MgCuAl3 (Pmma) / r2SCAN+rVV10 / bulk modulus K: 87 GPa
tetragonal CaMgGa₃ (I4̄m2) / r2SCAN meta-GGA / bulk modulus K: 56 GPa
tetragonal MgBe₄Te₅ (I4̄m2) / r2SCAN+rVV10 / bulk modulus K: 55 GPa
orthorhombic PtSi (Pnma) / DFT-LDA / bulk modulus K: 204 GPa
sinoite (disilicon dinitride oxide) / r2SCAN meta-GGA / bulk modulus K: 136 GPa
BiAsSe3 (R3m) / r2SCAN+D4 / bulk modulus K: 34 GPa
tetragonal HfGa (P4/mmm) / r2SCAN+rVV10 / bulk modulus K: 125 GPa
tetragonal RuBe₁₆Sn₈Ge₇As₃₂ (P4̄) / r2SCAN meta-GGA / bulk modulus K: 72 GPa
triclinic Sr₁₆MoSi₇O₃₂ (P1) / DFT (PBEsol) / bulk modulus K: 85 GPa
monoclinic Co₄ZnGa₁₁ (P2/m) / r2SCAN meta-GGA / bulk modulus K: 114 GPa
triclinic Mg₄Al₃Os(HPO₄)₄(PO₄)₄·8H₂O (P1) / r2SCAN meta-GGA / bulk modulus K: 45 GPa
tetragonal ScZnGa₂ (P4/mmm) / DFT-LDA / bulk modulus K: 100 GPa
rhombohedral Ag₃SnTe₃ (R3̄) / r2SCAN+rVV10 / bulk modulus K: 41 GPa
tetragonal ScPd₇Ge₂ (I4/mmm) / r2SCAN meta-GGA / bulk modulus K: 158 GPa
Rb2VO3 (Cmce) / r2SCAN+U / bulk modulus K: 36 GPa
LuBiTe3 (R-3m) / r2SCAN+rVV10 / bulk modulus K: 28 GPa
Hf2TcRh (Fm-3m) / r2SCAN meta-GGA / bulk modulus K: 198 GPa
RbLi6TaO6 (R-3m) / r2SCAN+rVV10 / bulk modulus K: 105 GPa
orthorhombic TiWP₂ (Imm2) / r2SCAN meta-GGA / bulk modulus K: 196 GPa
tetragonal SrHgIn₃ (I4mm) / r2SCAN+rVV10 / bulk modulus K: 48 GPa
Y4RhAl (F-43m) / r2SCAN meta-GGA / bulk modulus K: 66 GPa
orthorhombic Ta₅Sn (Cmmm) / r2SCAN meta-GGA / bulk modulus K: 193 GPa
tetragonal HfTiN₂ (P4/mmm) / r2SCAN meta-GGA / bulk modulus K: 283 GPa
tetragonal Ta₃Te₂ (I4/mmm) / r2SCAN meta-GGA / bulk modulus K: 52 GPa